AgCd2GaSe4 [Pm], Al substituting for Ga, 1 in 4 by PET-OMat-S (machine-learned potential) => substitution energy -0.62 eV
copper(II) aluminate spinel by M06-SX => largest spin moment on one atom 0.854 μB
magnesium ruthenium cobalt silicide (MgRuCoSi) [F4̄3m], neutral Co on the Ru site, 32-atom cell by r²SCAN => mean outward shift of the defect site's first shell of neighbours -0.026 Å, largest shift of a host atom 0.053 Å
InGa4P3As2 [I-4m2], neutral P vacancy (site 2 of 2), 30-atom cell, from the pure elements by PBEsol => formation energy 3.45 eV
BaCaCdAs2 [Cmc21] by BLYP => electron effective mass 0.13 electron masses
Sc-Cu compound ScCu₅ [P6/mmm], Pd incorporated on the Cu sublattice (6-fold site), 6.67% Pd by HSE06 => density of states within about 0.4 eV of the Fermi level 0.399 states/eV per atom
lanthanum ruthenium iron phosphide (LaRuFeP₂) [I4̄m2], Hf incorporated on the La sublattice, 1 in 5 by PBEsol => density of states within about 0.4 eV of the Fermi level 0.534 states/eV per atom
o-erbium manganite, (100) surface plane, 8.2 Å film by PBEsol (remark: doubtful) => mean distance to the nearest neighbour 1.953 Å, distance between the film's outermost nuclei 7.237 Å, shortest distance between two atoms 1.816 Å
ytterbium dibromide (YbBr₂) [Pnnm], (010) surface plane, 10.2 Å film by TASK (remark: 4f levels left out) => electron affinity 1.01 eV
B1 Ga3 N2 P2 [P3m1] by PBEsol => formation energy -0.29 eV per atom
TiSnSSe3 [Pm], sheet, 2 layers by LDA => density of states within about 0.2 eV of the Fermi level 0.245 states/eV per atom
gadolinium thallium selenide (GdTlSe₂) [R3̄m], (112̄0) surface plane, 4.1 Å film by HSE06 (remark: doubtful: it includes the strain energy of another functional's geometry) => surface energy 0.42 J/m²
Fe-Co compound Fe₄Co₃ [I4/mmm], (100) surface plane, 4.2 Å film by HSE06 (remark: doubtful: the cells may be in different spin or electronic states, so their differences needn't come from the stated change) => work function 3.71 eV
HfTa5Mo4 [P4/mmm], (110) surface, 4.5 Å film by r2SCAN+rVV10 (remark: doubtful) => density of states within about 0.2 eV of the Fermi level 1.054 states/eV per atom
yttrium scandium nitride (Y₂ScN₃) [P3̄m1], (112̄0) surface plane, 6.7 Å film by HSE06 => ionization energy 3.47 eV
Hg2Zn3Se2Te3 [R3m] by PET-OMAD-S (machine-learned potential) => bulk modulus 49 GPa